α-cristobalite SiO2(101) with a single-silanol density of 4.9 nm⁻², band of the symmetric N-C stretch of CH3 bonded to N (3 modes per cell) at the reacting site after the step Zn-O-H* + Hf(NMe2)4 → Zn-O-Hf(NMe2)3* + HNMe2 (earlier: ZnMe2 binds at O-H and loses Me as CH4, then H2O replaces the grafted group's Me with OH, releasing CH4), A_cell = 1.6 nm²
functional: r²SCAN+rVV10
remark: such values missed their lab check in r2SCAN+rVV10; the product may have lower forms
harmonic wavenumber of the band's lowest mode: 938 cm-1
harmonic wavenumber of the band's highest mode: 983 cm-1
harmonic wavenumber (as seen by a field normal to the surface): 977 cm-1
harmonic wavenumber (as seen by a field parallel to the surface): 960 cm-1